- tetragonal Na$_{2}$PdCl$_{4}$ [P4/ncc], (001) facet, PdCl$_{4}$-terminated, with 4 Na beneath: DFT (r2SCAN) surface energy σ 0.2 J m-2
- orthorhombic LaIrIn$_{4}$ [Cmcm], (112) facet, In-terminated, with Ir beneath: DFT (r2SCAN) surface energy σ 0.9 J m-2
- paramontroseite VO$_{2}$ [Pnma], (101) facet, O-terminated, with VO beneath: DFT (r2SCAN) surface energy σ 0.5 J m-2
- trigonal Ti$_{6}$ON$_{2}$ [P-31m], (10-10) facet, terminated by a half layer of Ti$_{2}$O, with Ti$_{2}$N beneath: DFT (r2SCAN) surface energy σ 2.5 J m-2